First-principles data

Ta₃Nb₂Fe [Cmmm, No. 65]
functional: HSE06
remark: doubtful: it includes the strain energy of another functional's geometry
E_f: 0.09 eV atom⁻¹